DFT results

According to PBEsol, NbRuIrCu in Pmmm (+2.4% biaxial strain in the (001) plane) has an electronic density of states near the Fermi level (within about 0.2 eV) of 0.899 states/eV per atom, a Fermi-surface average of v$_F$ of 3.007 10⁵ m/s, a strain energy of 16.74 meV/atom and an average in-plane stress (tensile positive) of 8.142 GPa.

At the r2SCAN level, L12 Cu$_3$Ag shows a formation enthalpy of 0.09 eV/atom.

According to PBEsol, Sr6ZnIn in Cmmm has a V/N of 40.9 Å³/atom.

According to optB86b-vdW, Al$_4$Ag in R-3m, #166 (-3.6% uniaxial strain parallel to [1-100]) has an electronic density of states near the Fermi level (within about 0.2 eV) of 0.308 states/eV per atom.